DFT results

We ran RPBE//rev-vdW-DF2 on the elementary step N2O* → N2* + O* on Cl-covered Mo(110) with 8.9 preadsorbed Cl atoms per nm² (1.12 nm² cell) (remark: the barrier may be far too high, as the path may not begin at the reactant's lowest pose; the layer rearranges into a higher form than its reference, and a lower one may exist) and found that its energy of the transition state relative to the gas-phase reactant is 0.92 eV.